## Si5C (Cmc2_1), C-site N (NC), 1 in every 6 substituted
vdW-DF-cx results
remark: doubtful: it includes the strain energy of another functional's geometry
substitution energy E_sub: -1.49 eV

## Nb2SrBa3O9 (P-3m1), Nb-site Zr (ZrNb), 1 in every 4 substituted
GGA-PBEsol results
substitution energy E_sub: 1.16 eV

## Al6Ga2Sr (P4/mmm), Al-site Si (SiAl) (site 2 of 3), 1 in every 24 substituted
r²SCAN results
remark: doubtful
substitution energy E_sub: 0.72 eV

## Ga2Ru3Mg3B (P31m), Ga-site Hg (HgGa), 1 in every 6 substituted
GGA-PBEsol results
substitution energy E_sub: 0.97 eV

## FeZr6As2 (P31m), As-site Ge (GeAs), 1 in every 6 substituted
HSE results
remark: doubtful: the cells may differ in a second way, such as a distortion that only some of them made, so their differences needn't come from the stated change
substitution energy E_sub: 0.98 eV

## Al2LaCaSi2 (P-3m1), Ca-site Na (NaCa), 1 in every 4 substituted
LDA+SOC results
substitution energy E_sub: 1.75 eV

## Zn2CdMgSe4 (I-42m), Mg-site Ag (AgMg), 1 in every 5 substituted
HSE results
remark: doubtful: a missing or small moment may come from starting with too little spin, or none
substitution energy E_sub: 3.62 eV

## Zr3Ru4Ga (R-3m), In substituting for Ga, 1 in 4
HSE results
substitution energy E_sub: 0.60 eV

## RhY2Si3 (P6_3/mmc), Y-site Ca (CaY) (next to 12 Si), 1 in every 8 substituted
r²SCAN results
substitution energy E_sub: 1.06 eV

## Cu2Mg2Ca (I4/mmm), Cu-site Co (CoCu), 1 in every 10 substituted
r2SCAN+rVV10 results
substitution energy E_sub: 1.21 eV

## HfGaAl2 (I4/mmm), Si substituting for Al, 1 in 18
HSE results
substitution energy E_sub: -0.04 eV

## ordered Sn0.1875Ge0.1875Si0.625 (Cm), Ge-site Ga (GaGe) (site 1 of 3), 1 in every 6 substituted
HSE results
remark: doubtful: it includes the strain energy of another functional's geometry
substitution energy E_sub: 0.28 eV

## AlGa2In3As6 (P2), In-site Mg (MgIn) (site 2 of 2), 1 in every 6 substituted
optB88-vdW results
remark: doubtful: it includes the strain energy of another functional's geometry
substitution energy E_sub: -0.18 eV

## 2H-TaSe2 (P63/mmc), Hf substituting for Ta, 1 in 8
r²SCAN results
remark: doubtful: it includes the strain energy of another functional's geometry
substitution energy E_sub: -1.05 eV

## GeSi3C (R3m), Si-site Co (CoSi) (site 3 of 6), 1 in every 18 substituted
r2SCAN+rVV10 results
substitution energy E_sub: 0.35 eV

## Ga2NiCo2IrMn2 (P-4m2), Co-site Cu (CuCo) (site 1 of 2), 1 in every 8 substituted
GGA-PBEsol results
substitution energy E_sub: 0.45 eV